With DFT (r2SCAN), we obtain for full-Heusler LiPd2Ge a density of states within about 0.2 eV of the Fermi level of 0.418 states/eV per atom, a mean Fermi velocity of 7.678 10⁵ m/s, a shear modulus (Hill average) of 30.25 GPa, a Young's modulus (Hill average) of 84.40 GPa, an elastic constant C11 of 143.3 GPa and an elastic constant C12 of 129.8 GPa. Calculations on W3Ta2 (space group Fmmm) with DFT (r2SCAN) yield a density of states within about 0.2 eV of the Fermi level of 0.581 states/eV per atom. With WC, we obtain for a nanosheet of Zr2Sn2SSe7 (-1.2% uniaxial strain in its plane, at right angles to a shortest lattice vector) a density of states within about 0.2 eV of the Fermi level of 0.203 states/eV per atom. Calculations on AlNb3 (space group R-3m) (on the lattice of AlMo3) with optB88-vdW yield a density of states within about 0.2 eV of the Fermi level of 0.719 states/eV per atom and a mean Fermi velocity of 5.049 10⁵ m/s. With DFT (r2SCAN), we obtain for Cu2In5 (space group I4/mmm) (at 8 GPa) a density of states within about 0.2 eV of the Fermi level of 0.350 states/eV per atom. With DFT (PBEsol), we obtain for a sheet of VWS2Se2 (+2% uniaxial strain in its plane, at right angles to a shortest lattice vector) a density of states within about 0.2 eV of the Fermi level of 0.564 states/eV per atom, an energy relative to the unstrained cell of 3.792 meV/atom and a uniaxial stress, positive in tension of 2.100 N/m. Calculations on B2 HfIr with LAK (remark: doubtful) yield a density of states within about 0.2 eV of the Fermi level of 0.944 states/eV per atom and a mean Fermi velocity of 5.313 10⁵ m/s. With DFT (r2SCAN), we obtain for fluorite-type purple gold (+0.5% uniaxial strain along [111]) a density of states within about 0.2 eV of the Fermi level of 0.294 states/eV per atom, a mean Fermi velocity of 11.20 10⁵ m/s, an energy relative to the unstrained cell of 0.215 meV/atom and a uniaxial stress, positive in tension of 0.748 GPa. With LAK, we obtain for Ta4CN3 (space group P-3m1) a density of states within about 0.2 eV of the Fermi level of 0.284 states/eV per atom. Calculations on HfZr2CN2 (space group I4mm) with DFT (PBEsol) yield a density of states within about 0.2 eV of the Fermi level of 0.264 states/eV per atom. Calculations on Ca2CdZnS4 (space group P4/mmm) with PW91 (remark: doubtful) yield a density of states within about 0.2 eV of the Fermi level of 0.052 states/eV per atom. With DFT (PBEsol), we obtain for MnGaSe2I (space group P2/m) (on the lattice of MnGaSe2Br) a density of states within about 0.2 eV of the Fermi level of 0.386 states/eV per atom, a spin polarisation near the Fermi level of 3.68 % and a largest spin moment on one atom of 3.704 μB. Calculations on CrNbSe4 (space group Cmmm) with DFT (PBE) yield a density of states within about 0.2 eV of the Fermi level of 0.507 states/eV per atom and a spin polarisation near the Fermi level of 33.88 %. With PBE+D3(BJ), we obtain for 2H-NbSe2 (space group P63/mmc) (+0.5% biaxial strain in the (0001) plane) a density of states within about 0.2 eV of the Fermi level of 0.875 states/eV per atom, an energy relative to the unstrained cell of 0.501 meV/atom and a mean in-plane stress, positive in tension of 0.982 GPa. Calculations on Pb3Sn5 (space group C222) with DFT (PBEsol) yield a density of states within about 0.2 eV of the Fermi level of 0.509 states/eV per atom. With DFT (PBEsol), we obtain for Pb3C2Ge (space group I-4m2) a density of states within about 0.2 eV of the Fermi level of 0.251 states/eV per atom.